Calculated properties

Formula  Symmetry  System  Method  Result
tetragonal SrLu₂S₂H₄  I4/mmm  +0.5% [100] uniaxial strain  DFT-LDA  energy relative to the unstrained cell 0.144 meV/atom; uniaxial stress, positive in tension 0.780 GPa
tetragonal MgBe₂ZnS₄ (magnesium beryllium zinc sulfide)  P-42m  (001) plane strained biaxially by +2%, remaining dimensions unchanged  rSCAN  energy relative to the unstrained cell 7.138 meV/atom; mean in-plane stress, positive in tension 3.258 GPa
Ga3AlP4  P-4m2  +1.5% biaxial strain in the (001) plane, other dimensions held  LAK  energy relative to the unstrained cell 6.382 meV/atom; mean in-plane stress, positive in tension 2.921 GPa
Ga2NAs  P3m1  +0.5% biaxial strain in the (11-20) plane  HSE  energy relative to the unstrained cell 0.017 meV/atom; mean in-plane stress, positive in tension 0.730 GPa